DFT (r2SCAN) gives tungsten (space group Pm-3n) (A15 structure, in shear on (001) along [010], other stresses relaxed) a shear-induced dilatation at 1.4% shear strain of 0.0 %, a shear-induced dilatation at 3.5% shear strain of 0.0 %, a shear-induced dilatation at 7% shear strain of 0.1 %, a shear-induced dilatation at 10.5% shear strain of 0.3 %, a shear-induced dilatation at 14% shear strain of 0.5 % and a shear-induced dilatation at 17.5% shear strain of 0.8 %.
DFT (r2SCAN) gives CuBe (space group Pm-3m) (in tension along [110], other stresses relaxed) a volume change at 1% tensile strain of 0.5 %, a volume change at 2.5% tensile strain of 1.2 % and a volume change at 5% tensile strain of 2.7 %.